- Pt5In (Cmmm): PET-OMAD-S (machine-learned potential) formation energy -0.22 eV per atom
- BaIrNiAs2 (I-4m2), (100) face, slab thickness = 10.0 Å: DFT (r2SCAN) computed energy band gap 0.00 eV
- gamma-germanium(IV) nitride, substitutional rhenium on the germanium site (6-fold site), 1 of 12 replaced: r²SCAN+rVV10 computed largest eigenvalue gap in the neighborhood of the Fermi level 0.346 eV, computed ε(lowest unoccupied) − ε(highest occupied) 0.346 eV
- SrCuAs (P63/mmc), (11-20) face, slab thickness = 6.3 Å: WC computed energy band gap 0.18 eV
- 4H-tin(IV) sulfide, substitutional rhenium on the tin site, 1 of 8 replaced: r²SCAN+rVV10 computed ε(lowest unoccupied) − ε(highest occupied) 0.000 eV
- Cs2Cu3SnF12 (R-3m), neutral copper monovacancy, 36-atom supercell: hybrid DFT (HSE06) (remark: not the ground state; doubtful: the moment doesn't fit the electron count, so bands are partly filled on this k-mesh) computed largest eigenvalue gap in the neighborhood of the Fermi level 0.381 eV, computed ε(lowest unoccupied) − ε(highest occupied) 0.000 eV, total magnetic moment per cell 3.5 μ_B, maximum local spin moment 0.882 μ_B
- KRbPt2F12 (R-3m): PET-MAD-S 1.6 (machine-learned potential) θD^el 182.9 K
- hexagonal ZrO (P-62m), (10-10) surface, 7.6 Å film: v2-sregTM WF 3.59 eV